Simulation summary

Formula & Symmetry & Case & Theory & Remark & Result \\
\hline
clean Si(100)-p(2×2) surface with asymmetric dimers & - & C atom (bonded to 3 H and N; one of 6 alike) of intact adsorbed Al(NMe2)3, surface coverage 0.85 nm⁻² & HSE06 ΔSCF on r²SCAN+rVV10 geometries & not checked against measurements & C 1s core-electron binding energy shift (ΔCEBE) from C bonded to 3 H and N in an isolated Al(NMe2)3 molecule -0.20 eV \\
NH₂- and NH-covered beta-phase Si₃N₄(0001) (6.0 and 6.0 per nm², respectively) & - & adsorbed product of the step N-H* + SiH2Cl2 → N-SiH2Cl* + HCl, surface coverage 0.67 nm⁻² & r²SCAN on r²SCAN+rVV10 geometries & the product may have lower forms & vacuum level (VL) shift due to the adsorbate, referenced to the adsorbate-free surface 0.46 eV \\
reaction SiHF₂-SiH₃ + F⁻ (Si-Si cleavage, aqueous, Si cluster model) & - & microsolvated by 3 extra waters, 1 mol/L etchant, associative route & ωB97M-V/C-PCM//B3LYP-D4 & this method missed its lab check & effective activation Gibbs energy at 25 °C (maximum rise above the lowest preceding minimum, reactants included) 63.0 kJ mol⁻¹; log10 of the per-bond transition state theory rate in s⁻¹ at 25 °C in 1 M etchant 1.8 \\
oxygen interstitial defect in a-In-Zn-O, In/Zn = 5/1 & - & site optimized at q = 0 to a peroxide unit, with In neighbors 2.19, 2.20 and 2.64 Å from one O and 2.13 and 2.29 Å from the other & DD-PBE0 & a learned potential made the glass; not checked against measurements, and a related check on crystals missed; a single hole may be bound too weakly; one site in one model & (-/2-) double acceptor level below the conduction band 0.80 eV; (-/2-) double acceptor level above the valence band 1.74 eV \\
the gas-phase ion-pair formation e⁻ + BH(OH2) → BH⁻ + H2O⁺ + e⁻ & - & - & ωB97M-V//ωB97X-D3(BJ) & not checked against measurements; a structure keeps a stray imaginary mode; the neutral has a lower form & thermodynamic threshold energy at 0 K 12.68 eV \\
bare Mo(110) surface & - & ordered monolayer of the carboxylic acid C12H24O2 (R-COOH → RCOO* + ½ H2, R = undecyl), Γ = 3.58 molecules nm⁻², 1/cell & r²SCAN+rVV10 on rev-vdW-DF2 geometries & not checked against measurements & work function Φ of the uncoated substrate 4.76 eV \\
TiN(111) with a full monolayer of O at the next-layer N lattice sites and 1/3 ML H bonded to O & - & reaction O-H* + MoO2Cl2 → O-MoO2Cl* + HCl at a full inhibitor layer of trimethoxy(propyl)silane (bound by Si(nPr)(OMe)3 + H* → SiC5H13O2* + CH4O; 1.8 per nm²), 1.62 nm² slab cell, gas phase at 10 Pa & transition-state theory on r²SCAN+rVV10 & not checked against measurements; from a constrained structure, not a true saddle; other bonds change too; the products lie above the transition state; with estimated vibrations & log10 of the probability of reaction per gas-surface collision at 400 °C -0.7 \\
HfO₂ (amorphous, bare surface) & - & full inhibitor layer of (dimethylamino)trimethylsilane (bound by SiMe3(NMe2) → SiC3H9* + C2H6N*), 1.19 nm² surface unit cell, packing density 0.8 molecules/nm² & r²SCAN+rVV10 & one more molecule would fit; one patch of a glass that a learned potential made; sensitive to the site & highest occupied level of the slab relative to vacuum -4.65 eV; LUMO energy of the slab relative to the vacuum level -1.76 eV \\
aqueous cleavage of the Si-N bond of Si(SiH3)(NH2)2-NHSiH3 (a cluster model of silicon-rich nitride) by water & - & associative mechanism, in pure water, 3 extra water molecules treated explicitly & ωB97M-V/SMD//B3LYP-D4 & this method missed its lab check & TS4 Gibbs energy ΔG referenced to the separate reactants at 25 °C (Si–N bond rupture) 17.5 kJ mol⁻¹; ΔG_PC relative to isolated reactants (T = 25 °C) -34.0 kJ mol⁻¹ \\
polar orthorhombic HfO₂ (No. 29) with 3.12% of the anions replaced by N and 1.56% of the O sites vacant to balance charge & - & supercell of Hf₃₂O₆₁N₂, σ_ij = 0 for all components & PBEsol & not checked against measurements & direction-averaged optical permittivity 5.22 \\
bare AlN(10-10) & - & N atom (in C6H18HfN3; bonded to 2 C and Hf) of the adsorbed product of the step Hf(NMe2)4 → Hf(NMe2)3* + NMe2*, coverage 1.08 per nm² & PBEsol ΔSCF on r²SCAN+rVV10 geometries & not checked against measurements; the product may have lower forms & shift of the nitrogen 1s binding energy from that of nitrogen bonded to 2 C and one Hf in tetrakis(dimethylamino)hafnium vapour 0.02 eV \\
V_O with added H near the a-SiO₂/a-InGaZnO₄ interface (model 2) & - & d_int = 3.4 Å (in a-InGaZnO₄, from interface #2) & r²SCAN & one site in one model; the passivant doesn't stay bonded at the defect; includes a wider rearrangement of the stack; not checked against measurements & E_b(H) at constant q = +1 (vs. free H atom, E_b > 0 means bound) 3.61 eV; hydrogen binding energy (positive when bound, relative to the free atom) for E_F at the bottom of the conduction band of amorphous InGaZnO₄ 3.35 eV \\
C15 NaAu₂ & - & r2SCAN-optimized geometry & LAK & - & ρλ at constant λ 15.0 ×10⁻¹⁶ Ω m² \\
InN & P6₃mc, #186 & Sb replacing N at the I_2 fault, (0001) plane,, net charge 0 e & r²SCAN & not checked against measurements & segregation energy at the site closest to the fault plane (negative = bound) -0.202 eV; change in fault energy per 1% of sites, estimated for a dilute random solid solution -2.2 mJ/m² \\
amorphous Ga2O3 & - & O atom (bonded to 3 Ga; 2.82 Å from the defect) at interstitial H (charge +1; as a hydroxyl; nearest metals Ga at 2.4 Å, Ga at 2.5 Å, Ga at 2.5 Å, Ga at 2.7 Å and Ga at 2.8 Å) & LAK on r²SCAN geometries & such values missed their lab check; a learned potential made the glass & nuclear quadrupole coupling constant C_Q of ¹⁷O 6.35 MHz \\
methylated amorphous SiO2 (a model of SiOCH), with 2.8 Si-CH3 and 1.4 OH per nm², carrying the product of O-H* + Ru(C6H6)(chd) → O-Ru(C6H6)(chd·H)* & - & reaction Ru(C6H6)(chd·H)* + H2 → Ru(chd·H)(H2)* + C6H6 (with further changes of bonds), 1.45 nm² slab cell, gas phase at 10 Pa & transition-state theory on ωB97M-V//r²SCAN+rVV10 & not checked against measurements; a lower path may exist; one patch of a glass that a learned potential made; other bonds change too; the slab may have a lower form & log10 of the net turnover frequency in s⁻¹ at 150 °C, neglecting competing reactions -9.3; log10 of the net turnover frequency in s⁻¹ at 250 °C, neglecting competing reactions -6.6; log10 of the net turnover frequency in s⁻¹ at 350 °C, neglecting competing reactions -4.9; log10 of the net turnover frequency in s⁻¹ at 450 °C, neglecting competing reactions -3.6 \\
V–Ag pair (neutral atoms, isolated) & - & lowest unrestricted SCF solution located & scalar-relativistic r²SCAN & - & N_α − N_β at R = 0.6 Å 2; N_α − N_β at R = 0.7 Å 4; N_α − N_β at R = 0.8 Å 4; N_α − N_β at R = 0.9 Å 4; N_α − N_β at R = 1 Å 4; N_α − N_β at R = 1.1 Å 4 \\
gas-phase electron–ZrCl₂(NH₂)₂ collision process yielding the ZrCl(NH₂)₂⁺ fragment ion, a neutral Cl atom and 2 free electrons & - & - & r²SCAN-D4//ωB97X-D3(BJ) & not checked against measurements & thermodynamic threshold energy at 0 K 11.50 eV \\
zinc-blende ZnS(110), with one H2S for each top Zn, a third of them split into SH and H & - & surface S atom (bonded to 3 Zn, and to Hf of the adsorbate; 1.7 Å below the adsorbate-free surface's top heavy atom) beside the adsorbed product of the step S-H* + HfCl4 → S-HfCl3* + HCl, surface coverage 0.82 nm⁻² & HSE06 ΔSCF on r²SCAN+rVV10 geometries & its lab check passed, but had no case like this; the surface is metastable, as it has a lower form; the product may have lower forms & S 2p3/2 XPS binding energy referred to the vacuum level of the surface before adsorption and calibrated to a single measured peak 166.56 eV; S 2p3/2 core-level shift with respect to the substrate line 0.19 eV \\
free-standing 2H-MoTe₂ monolayer containing Hf_Mo beside V_Te & - & - & HSE06 & may be a broken-symmetry spin state; such sites, shapes and spins missed their lab check & μ_spin, net, at charge -2 0.0 Bohr magnetons \\
am-In₂O₃ & - & O atom (bonded to 3 In at 1.97 to 2.12 Å), quenched structure 4, no defects & HSE06 on r²SCAN geometries & such values missed their lab check; a learned potential made the glass & nuclear quadrupole coupling constant C_Q of ¹⁷O 5.57 MHz \\
RuO₄ on clean Rh(111) & - & molecular adsorption, coverage 1.01 nm⁻² & vdW-DF2 & the same calculation in r2SCAN+rVV10 missed its lab check; partly dissociated, with a bond stretched by over 18%; at best metastable, as a reacted form is lower in r2SCAN+rVV10 & E_slab+ads − E_slab − E_ads,free -2.20 eV \\
ionizing collision of an electron with a free RhCl(PF₃)₂ molecule producing Rh(PF₃)₂ + Cl⁺ + 2e & - & - & ωB97M-V//ωB97X-D3(BJ) & not checked against measurements & thermodynamic threshold energy at 0 K 16.63 eV \\
RuAl & Pm3̄m, #221 & Si-on-Al substitution & r²SCAN + defect scattering theory & not checked against measurements & residual resistivity increase per at.% of defects, dilute limit 0.502 μΩ cm per at.% \\
amorphous InGaZnO4 & - & O atom (bonded to 2 Ga and 1 Zn; 3.77 Å from the defect) at interstitial H (charge -1; as a hydroxyl; nearest metals Zn at 2.4 Å, Ga at 2.6 Å, In at 2.6 Å, In at 2.9 Å and Zn at 3.2 Å) & r²SCAN & not checked against measurements; a learned potential made the glass; it may ionize in a larger cell; metals trap two of the electrons, and in HSE06 such forms are almost never as stable as charge +1; includes a lasting rearrangement of the glass; without the cell's charged background, about 0.2 eV higher per unit of positive charge; with the core hole its sign may differ & initial-state ΔBE(O 1s) vs. the O mean in the defect-free film 0.26 eV; O 1s BE shift (initial state only, same atom, defective minus pristine) 0.01 eV \\
reaction Ru(CH2CHCHCH2)(PhEt)* + O* → Ru(CH2CHCHCH2)* + cyclo[C(CH2CH3)CH(O)CHCHCHCH]* on Ru(10-11) & - & PhEt: ethylbenzene & harmonic transition-state theory on RPBE//rev-vdW-DF2 & a lower path, on which other bonds change too, may exist; further bonds break past the saddle & base-10 logarithm of the per-site forward rate constant in s⁻¹ at 200 °C and unit coverages -17.2; base-10 logarithm of the per-site forward rate constant in s⁻¹ at 300 °C and unit coverages -11.7; base-10 logarithm of the per-site forward rate constant in s⁻¹ at 400 °C and unit coverages -7.8; log10 of the backward rate constant in site⁻¹ s⁻¹ at 300 °C and unit coverages -3.5 \\
Al₃Ti & I4/mmm, #139 & Si-on-Ti substitution, Strukturbericht D0_22 & r²SCAN & not checked against measurements & defect formation energy relative to the lowest-energy Si site at the Al-rich limit where a native defect becomes spontaneous 0.99 eV; defect formation energy relative to the lowest-energy Si site at the Ti-rich limit where a native defect becomes spontaneous 3.64 eV; E_f − E_f,min for Si sites at mid-range chemical potentials 2.31 eV \\
the reaction CpH* → (Cp)* + H* on Al-terminated Al3Ta(110) & - & - & harmonic transition-state theory on r²SCAN+rVV10//rev-vdW-DF2 & the same calculation in rev-vdW-DF2 missed its lab check on barriers & base-10 logarithm of the forward reaction rate constant in s⁻¹ at 200 °C 9.3; base-10 logarithm of the forward reaction rate constant in s⁻¹ at 300 °C 10.1; base-10 logarithm of the forward reaction rate constant in s⁻¹ at 400 °C 10.7; log10 of the reactive sticking probability at 300 °C -0.2 \\
clean α-Al₂O₃(0001) surface & - & ordered monolayer of the alcohol C8H18O (R-OH → RO* + H*, R = octyl, H* on a surface anion), Γ = 3.41 molecules nm⁻², 2/cell & r²SCAN+rVV10 on rev-vdW-DF2 geometries & this kind of calculation missed its lab check; such changes were mostly too negative; protons moved, so the layer isn't quite the equation's product; a surface atom has sunk, which raises the work function, and another form may be as low & surface-dipole contribution to the work function change on coating (vacuum-level step, no band bending) -0.35 eV \\
surface reaction RhH(PF₃)₂* → Rh(PF₃)₂* + H* on the Si-terminated MnP-type RhSi(011) surface (axes b < a < c) & - & - & optB88-vdW//rev-vdW-DF2 & the same calculation in rev-vdW-DF2 missed its lab check & forward barrier E_a,fwd, referenced to the adsorbed reactant 0.42 eV \\
CsCl-structure NiAl(100) (Al-terminated) with one S_ads per cell & - & surface unit cell of area 131 Å² & r²SCAN & - & average Al–S bond length between deposited atoms and the substrate 2.53 Å \\
V_O in an amorphous-HfO₂ stack between Ti₃AlC(001) electrodes & - & in amorphous HfO₂, 7.4 Å from the outermost electrode layer at interface 2, site with 3 Hf nearest neighbours, areal density 7.2×10¹³ cm⁻² & HSE06 & one site in one model; includes a false magnetism of the electrode; not checked against measurements & E^f at E_F of the metal electrode, vs. O₂ molecules 6.11 eV; O scavenging energy with the electrode interior taking up this site's O interstitially (negative = energy gain) 1.88 eV; O scavenging energy, site to pre-existing electrode C vacancy (negative if favorable) 0.53 eV; ΔE(O: this site → nearer interface), negative if favorable 0.82 eV \\